Simulation summary

Calculations on a Zn atom (bonded to 4 O; 3.07 Å from the defect) at an O vacancy holding one H (charge -1; as H on metal; the missing O was bonded to 1 In and 3 Zn; nearest metals Zn at 1.5 Å, Zn at 1.9 Å, In at 2.2 Å, Zn at 2.7 Å and Zn at 2.9 Å) in a-InZnO (In:Zn = 1:3) with HSE06 on r²SCAN geometries (remark: such values missed their lab check; a learned potential made the glass; it may ionize in a larger cell; metals trap two of the electrons, and in HSE06 such forms are almost never as stable as charge +1) yield a C_Q(⁶⁷Zn) of 16.9 MHz.
With LAK on r²SCAN geometries, we obtain for a Zn atom (bonded to 4 O at 1.97 to 2.02 Å) in a-GaZnO (Ga:Zn = 2:1) (defect-free, quenched sample 6) (remark: such values missed their lab check; a learned potential made the glass; the sign means little, as η is near 1) a C_Q(⁶⁷Zn) of -5.8 MHz.